First-principles data

## a-InGaZnO4 (cooling rate 270 K/ps), O atom (bonded to 2 In and 2 Zn; to 1 In and 2 Zn without the defect; 1.89 Å from the defect) at an O vacancy (charge 0; the missing O was bonded to 1 In, 1 Ga and 2 Zn; nearest metals Zn at 1.7 Å, Zn at 1.7 Å, Ga at 1.7 Å, In at 2.4 Å and In at 3.4 Å)
LAK on r2SCAN geometries results
remark: such values missed their lab check; a learned potential made the glass; includes a lasting rearrangement of the glass
quadrupole coupling C_Q of ¹⁷O: -1.90 MHz